First-principles data

YMgAgZn (F-43m) was studied in r²SCAN, where its density of states at the Fermi level equals 0.45 per eV per atom. V2P (divanadium phosphide) (P-62m) was studied in r²SCAN, where its density of states at the Fermi level equals 0.35 per eV per atom. Ba4Sr5 (P63/mcm) was studied in r²SCAN, where its density of states at the Fermi level equals 0.75 per eV per atom. Sr2Pd3Bi2 (C2/m) was studied in r2SCAN+rVV10, where its density of states at the Fermi level equals 0.44 per eV per atom. BaAgVTe3 (P21/m) was studied in r2SCAN+rVV10, where its density of states at the Fermi level equals 0.34 per eV per atom. Within r²SCAN, Ca2MnPd4Ge3 (P-4m2) is found to have a density of states at the Fermi level of 0.48 per eV per atom. Within r²SCAN, YPdAl6 (P4/mmm) is found to have a density of states at the Fermi level of 0.19 per eV per atom. Within r²SCAN, Mn2FeCo2IrAl2 (P-4m2) is found to have a density of states at the Fermi level of 0.46 per eV per atom. LaPdAgAl2 (P4/nmm) was studied in r²SCAN, where its density of states at the Fermi level equals 0.64 per eV per atom. CeY2N3 (P-3m1) was studied in r²SCAN, where its density of states at the Fermi level equals 0.33 per eV per atom. La2Ir3Pd2B4 (Fmmm) was studied in r²SCAN, where its density of states at the Fermi level equals 0.40 per eV per atom. Sr3Pt2Bi3 (Cmcm) was studied in r2SCAN+rVV10, where its density of states at the Fermi level equals 0.34 per eV per atom.